{"formula": "hydroxylated bixbyite In2O3(111), with 3.4 bridging OH per nm²", "case": "reaction O-InMe2* + O3 → O-InMe(CH2-OOOH)* (oxidant's insertion; following O-H* + InMe3 → O-InMe2* + CH4; the grafted In is bonded to one O and one OH of the surface), 1.78 nm² cell", "xc": "r2SCAN+rVV10", "transition-state interatomic distance of the C–O bond made in the reaction [angstrom]": 3.38, "transition-state interatomic distance of the H–O bond made in the reaction [angstrom]": 1.18, "TS bond length of the C–H bond that is cleaved [angstrom]": 1.36, "lower bound on the imaginary mode frequency at the first-order saddle point [1/cm]": 921}